compound; symmetry; system; method; remark; conduction band minimum below the vacuum level [eV]
InNiF6; R-3; (10-10) surface, 7.3 Å film; r2SCAN meta-GGA; -; 8.58
In3Al2NP4(010); Cm; 3.9 Å film; HSE12+SOC; -; 3.22
ordered Mg0.5Cd0.5Te(11-20); R3m; 9.2 Å film; r2SCAN meta-GGA; -; 3.42
As2Te3; -; nanosheet; r2SCAN meta-GGA; -; 4.29
Rb2AuCuTe2 (rubidium gold copper telluride); C2/m; (100) face, 8.0 Å film; MGGAC; -; 1.82
ordered Sn0.5Ge0.5O2(001); Pmmm; 9.8 Å film; DFT (PBEsol); -; 5.87
InGa3P3Sb(11-20); P3m1; 10.1 Å film; DFT (PBEsol); -; 3.95
AsP5; -; neutral vacant phosphorus site (site 4 of 5) in a sheet, 30-atom cell; DFT (PBEsol); doubtful; 4.76